{"compound": "a-Lu0.8Ti0.2O1.6/Si interface", "method": "r2SCAN meta-GGA", "remark": "a learned potential made the glass; this method failed its lab check", "gate insulator density ρ_ins [g/cm³]": 8.281, "high-frequency dielectric constant of the insulator": 3.940}
{"compound": "Fm-3m PaN(110) on F-43m CdS(110)", "method": "r2SCAN+rVV10 with HSE06 band edges", "remark": "this method failed a lab check: a barrier's change between two metals on one substrate", "electron barrier height [eV]": 0.01, "hole barrier height [eV]": 2.10}
{"compound": "a-Si0.7Er0.3O1.85/4H-SiC interface", "method": "dielectric-dependent PBE0", "remark": "a learned potential made the glass; 4f levels left out", "theoretical band-gap energy of the gate insulator [eV]": 7.895}
{"compound": "BaAg2(121) deposited on TmMg(110)", "method": "r2SCAN+rVV10", "separation work [J m-2]": 1.52, "minimum atom–atom distance between film and substrate [Å]": 2.69, "contact potential difference Φ(BaAg2) − Φ(TmMg) [eV]": -1.22}
{"compound": "F-43m AlSb(100) on P-4m2 InGaSb2(001) [zincblende (100)], fit 4", "method": "r2SCAN+rVV10", "remark": "not checked against measurements", "valence-band edge of AlSb above that of InGaSb2 [eV]": -0.55, "conduction-band edge of AlSb above that of InGaSb2 [eV]": 0.85}
{"compound": "vertical Mo0.5W0.5S2/PtSe2 heterostructure of monolayers", "method": "HSE06 with r2SCAN's spin-orbit shift", "theoretical E_g(PtSe2) [eV]": 1.741, "theoretical E_g(Mo0.5W0.5S2) [eV]": 2.051}
{"compound": "crystalline W3ZrN4 on an a-HfO2 substrate, interfacial oxygen 4.5 nm⁻²", "method": "r2SCAN meta-GGA", "remark": "a learned potential made the glass; this method failed its lab check", "effective work function (EWF) [eV]": 4.491}
{"compound": "Pm-3m SrMg(110) on Pmc21 ScAlN2(010) [wurtzite (10-10)]", "method": "r2SCAN+rVV10 with HSE06 band edges", "remark": "this method failed a lab check: a barrier's change between two metals on one substrate", "electron barrier height [eV]": 1.25, "hole barrier height [eV]": 2.96}
{"compound": "Cmce Ga(001) on Pmn21 Cu2MgSiS4(110)", "method": "r2SCAN+rVV10 with HSE06 band edges", "remark": "this method failed a lab check: a barrier's change between two metals on one substrate", "electron barrier height [eV]": 1.91, "hole barrier height [eV]": 1.20}
{"compound": "In0.8125Al0.1875As0.0625P0.9375/In0.6875Ga0.3125As0.125P0.875 heterostructure (substrate: GaAs(110))", "method": "HSE06 with spin–orbit coupling", "conduction-band edge of In0.6875Ga0.3125As0.125P0.875 above that of In0.8125Al0.1875As0.0625P0.9375 [eV]": -0.147, "valence-band edge of In0.8125Al0.1875As0.0625P0.9375 above that of In0.6875Ga0.3125As0.125P0.875 [eV]": -0.106, "theoretical E_g(In0.8125Al0.1875As0.0625P0.9375) [eV]": 1.771, "theoretical E_g(In0.6875Ga0.3125As0.125P0.875) [eV]": 1.518}
{"compound": "MgSTe (18.75% Te)/CdMgS (25% Cd) heterostructure (substrate: Hg0.1875Zn0.8125Se(001))", "method": "HSE06 with spin–orbit coupling", "conduction-band edge of Cd0.25Mg0.75S above that of MgS0.8125Te0.1875 [eV]": -0.480, "valence-band edge of MgS0.8125Te0.1875 above that of Cd0.25Mg0.75S [eV]": 0.963, "theoretical E_g(MgS0.8125Te0.1875) [eV]": 3.195, "theoretical E_g(Cd0.25Mg0.75S) [eV]": 3.678}
{"compound": "amorphous Al2O3 on monolayer MoS2", "method": "dielectric-dependent PBE0", "remark": "a learned potential made the glass; this method failed its lab check", "theoretical band-gap energy of the gate insulator [eV]": 7.250}
{"compound": "GaNi on an a-HfO2 substrate", "method": "r2SCAN with HSE06 band edges", "remark": "a learned potential made the glass; doubtful", "hole barrier height [eV]": 3.786}
{"compound": "Si(110)/NiSi interface, with interfacial H", "method": "r2SCAN meta-GGA", "interfacial energy [J m-2]": 1.30}
{"compound": "Si(111)/PtSi interface, with interfacial Sr", "method": "r2SCAN with HSE06 band edges", "remark": "this method failed its lab check", "electron barrier height [eV]": 0.53, "hole barrier height [eV]": 0.58}
{"compound": "Pnma IrSi(010) on I-42d ZnSiAs2(101)", "method": "r2SCAN+rVV10", "remark": "this method failed a lab check: work of separation", "separation work [J m-2]": 1.66}
{"compound": "substitutional Ga at the SiO2/Si(001) interface, Si site, graded interface model", "system": "impurity sheet density 1.69×10¹⁴ cm⁻²", "method": "r2SCAN meta-GGA", "remark": "an idealized interface; this method failed its lab check", "segregation energy relative to bulk silicon [eV]": -0.09}
{"compound": "Tb(10-10) deposited on SrWO4(001)", "method": "r2SCAN+rVV10", "minimum atom–atom distance between film and substrate [Å]": 2.21, "interface dipole potential [eV]": 0.43}
{"compound": "β-Al1.5In0.5O3/β-Al0.75Ga1.25O3 on β-Ga2O3(001)", "method": "a dielectric-dependent hybrid with spin–orbit coupling", "conduction-band edge of β-Al0.75Ga1.25O3 above that of β-Al1.5In0.5O3 [eV]": -0.197, "theoretical E_g(β-Al1.5In0.5O3) [eV]": 6.107, "theoretical E_g(β-Al0.75Ga1.25O3) [eV]": 5.714}
{"compound": "CdTe(001)/NiSb interface", "method": "r2SCAN with HSE06 band edges", "remark": "this method failed a lab check: a barrier's change between two contacts on one III–V crystal; this method failed a lab check: a barrier's change between two nitrides or other such compounds on Si or Ge", "electron barrier height [eV]": 0.75, "hole barrier height [eV]": 0.49}
{"compound": "Tl(0001) on Y2Si2O7(110) (thortveitite structure)", "method": "r2SCAN+rVV10", "interfacial separation [Å]": 2.64}
{"compound": "InAlP2(001)/Y3Au2 interface", "method": "r2SCAN with HSE06 band edges", "remark": "this method failed its lab check", "electron barrier height [eV]": 1.00, "hole barrier height [eV]": 1.23}
{"compound": "Ge(110) grown on AlInAs2(112) [zincblende (110)], coincidence cell 2", "method": "r2SCAN+rVV10", "remark": "not checked against measurements", "valence-band edge of Ge above that of AlInAs2 [eV]": 0.66, "conduction-band edge of Ge above that of AlInAs2 [eV]": -0.10}
{"compound": "AlTe homobilayer", "method": "r2SCAN+rVV10", "remark": "this method failed a lab check: work of separation", "interfacial work of separation [J m-2]": 0.218}